Computed values

[r2SCAN meta-GGA] amorphous oxide of In and Zn in the atomic ratio 2:1, In atom (bonded to 5 O; 3.64 Å from the defect) at interstitial H (charge -1; as a hydroxyl; nearest metals In at 2.4 Å, In at 2.5 Å, Zn at 2.6 Å, In at 2.7 Å and In at 2.8 Å) (remark: such values missed their lab check, which had only other elements; a learned potential made the glass; it may ionize in a larger cell; metals trap two of the electrons, and in HSE06 such forms are almost never as stable as charge +1; includes a lasting rearrangement of the glass; the sign means little, as η is near 1): ¹¹⁵In NQCC (C_Q) = 111 MHz, η (EFG) = 0.99
[HSE06 on r²SCAN geometries] amorphous oxide of In and Ga in the atomic ratio 2:1, In atom (bonded to 6 O at 2.11 to 2.26 Å), non-defective cell, melt-quench realization 3 (remark: such values missed their lab check, which had only other elements; a learned potential made the glass): ¹¹⁵In NQCC (C_Q) = 155 MHz
[r2SCAN meta-GGA] amorphous oxide of In and Zn in the atomic ratio 1:5, In atom (bonded to 5 O; 3.94 Å from the defect) at interstitial H (charge -1; as H on metal; nearest metals Zn at 1.6 Å, Zn at 1.8 Å, Zn at 2.2 Å, Zn at 3.3 Å and Zn at 3.3 Å) (remark: such values missed their lab check, which had only other elements; a learned potential made the glass; usually not the lowest form at this charge; includes a lasting rearrangement of the glass): ¹¹⁵In NQCC (C_Q) = 331 MHz, η (EFG) = 0.65
[HSE06 on r²SCAN geometries] In-Ga-Zn oxide (amorphous, 3:2:1 metal atomic ratio), In atom (bonded to 6 O; 3.82 Å from the defect) at an O vacancy (charge +2; the missing O was bonded to 3 In and 1 Zn; nearest metals In at 2.3 Å, In at 2.3 Å, Zn at 2.5 Å, In at 2.5 Å and Ga at 3.4 Å) (remark: such values missed their lab check, which had only other elements; a learned potential made the glass; includes a lasting rearrangement of the glass): ¹¹⁵In NQCC (C_Q) = -111 MHz
[r2SCAN meta-GGA] amorphous In-Zn oxide (In:Zn = 5:1), In atom (bonded to 5 O; 3.48 Å from the defect) at an O vacancy holding two H (charge 0; as two H on metals; the missing O was bonded to 2 In and 1 Zn; nearest metals Zn at 1.9 Å, In at 2.2 Å, In at 2.4 Å, Zn at 3.2 Å and In at 3.4 Å) (remark: such values missed their lab check, which had only other elements; a learned potential made the glass; the structure isn't a minimum in HSE06): ¹¹⁵In NQCC (C_Q) = 309 MHz, η (EFG) = 0.58
[r2SCAN meta-GGA] amorphous oxide of In and Ga in the atomic ratio 1:1, In atom (bonded to 6 O at 2.11 to 2.35 Å), non-defective cell, melt-quench realization 6 (remark: such values missed their lab check, which had only other elements; a learned potential made the glass): ¹¹⁵In NQCC (C_Q) = 267 MHz, η (EFG) = 0.10
[HSE06 on r²SCAN geometries] In-Ga-Zn oxide (amorphous, 4:2:3 metal atomic ratio), In atom (bonded to 6 O; 3.83 Å from the defect) at an O vacancy with one H 2.8 Å away (charge -1; as H on metal; the missing O was bonded to 3 In; the metals nearest to the vacant site are In at 1.9 Å, In at 2.0 Å, In at 2.5 Å, In at 3.1 Å and In at 3.2 Å) (remark: such values missed their lab check, which had only other elements; a learned potential made the glass; metals trap two of the electrons, and in HSE06 such forms are almost never as stable as charge +1): ¹¹⁵In NQCC (C_Q) = -300 MHz
[r2SCAN meta-GGA] In-Ga-Zn oxide (amorphous, 10:1:1 metal atomic ratio), In atom (bonded to 6 O at 2.09 to 2.40 Å) (the higher in coupling of 2 such), non-defective cell, melt-quench realization 6 (remark: such values missed their lab check, which had only other elements; a learned potential made the glass): ¹¹⁵In NQCC (C_Q) = 262 MHz, η (EFG) = 0.29
[LAK on r²SCAN geometries] In-Ga-Zn oxide (amorphous, 3:1:1 metal atomic ratio), In atom (bonded to 6 O; 2.49 Å from the defect) at an O vacancy (charge +2; the missing O was bonded to 2 In and 1 Ga; nearest metals Ga at 1.8 Å, In at 2.0 Å, In at 2.5 Å, In at 3.4 Å and Zn at 3.5 Å) (remark: such values missed their lab check, which had only other elements; a learned potential made the glass; includes a lasting rearrangement of the glass): ¹¹⁵In NQCC (C_Q) = 170 MHz
[r2SCAN meta-GGA] amorphous oxide of In and Zn in the atomic ratio 1:2, In atom (bonded to 5 O at 2.10 to 2.24 Å), non-defective cell, melt-quench realization 4 (remark: such values missed their lab check, which had only other elements; a learned potential made the glass): ¹¹⁵In NQCC (C_Q) = -122 MHz, η (EFG) = 0.57
[LAK on r²SCAN geometries] amorphous In-Ga-Zn oxide (In:Ga:Zn = 1:2:1), In atom (bonded to 5 O and 1 H; to 6 O without the defect; 1.80 Å from the defect) at an O vacancy holding two H (charge 0; as two H on metals; the missing O was bonded to 2 In, 1 Ga and 1 Zn; nearest metals Zn at 2.1 Å, In at 2.2 Å, Ga at 2.3 Å, In at 2.4 Å and In at 3.3 Å) (remark: such values missed their lab check, which had only other elements; a learned potential made the glass): ¹¹⁵In NQCC (C_Q) = 63 MHz
[r2SCAN meta-GGA] amorphous oxide of In and Ga in the atomic ratio 1:2, In atom (bonded to 5 O; 2.61 Å from the defect) at an O vacancy holding two H (charge 0; as two H on metals; the missing O was bonded to 2 Ga; nearest metals Ga at 1.7 Å, Ga at 1.9 Å, Ga at 2.6 Å, In at 3.4 Å and In at 3.5 Å) (remark: such values missed their lab check, which had only other elements; a learned potential made the glass; includes a lasting rearrangement of the glass): ¹¹⁵In NQCC (C_Q) = 194 MHz, η (EFG) = 0.68